Computed values

According to r2SCAN meta-GGA, DyCoC2 (space group Amm2) has an E_form of -0.41 eV atom⁻¹.
At the r²SCAN+U level, barium molybdenum oxide (BaMo₆O₁₀) (space group Pnma) shows an E_form of -1.93 eV atom⁻¹.
According to r²SCAN+rVV10, LaAsSe (space group P2₁/m) has an E_form of -1.80 eV atom⁻¹.
At the r2SCAN meta-GGA level, calcium nickel rhodium carbide (CaNi₃RhC) (space group P6/mmm) shows an E_form of -0.15 eV atom⁻¹.